DFT results

Within r2SCAN+rVV10, MoO2Cl2 adsorbed on a full inhibitor layer of trichloro(propyl)silane (bound by Si(nPr)Cl3 + H* → SiC3H7Cl2* + HCl; 2.7 per nm²), less one molecule per cell, on amorphous Al2O3 surface with an OH density of 7.2 nm⁻² (1.11 nm² cell) (remark: one patch of a glass that a learned potential made; the slab has a lower form) is found to have a closest O···H contact, O of the molecule to H of the surface of 1.85 Å, a closest Mo···O contact, Mo of the molecule to O of the surface of 2.19 Å, a height of the precursor Mo atom above the topmost heavy atom of the undisturbed layer of -1.9 Å and a Bader charge of the adsorbate of -0.12 e.

Dicarbonyl(methylcyclopentadienyl)(nitrosyl)molybdenum adsorbed on amorphous SiO2 surface with an OH density of 4.1 nm⁻² (1.45 nm² cell) was studied in r2SCAN+rVV10 (remark: one patch of a glass that a learned potential made; the slab has a lower form), where its closest O···H contact, O of the molecule to H of the surface equals 1.76 Å, its maximum N-O bond elongation upon adsorption equals 3 % and its Bader charge of the adsorbate equals 0.03 e.

Tricarbonyl(2,3-dimethylbutadiene)ruthenium adsorbed on a full inhibitor layer of butanal (bound by butanal → C4H8O*; 0.9 per nm²) on amorphous Si3N4 with 4.3 NH2 and 4.3 NH per nm² (1.16 nm² cell) was studied in r2SCAN+rVV10 (remark: one patch of a glass that a learned potential made; the slab has a lower form), where its closest O···H contact, O of the molecule to H of the surface equals 2.29 Å, its height of the precursor Ru atom above the topmost heavy atom of the undisturbed layer equals -1.4 Å and its Bader charge of the adsorbate equals -0.02 e.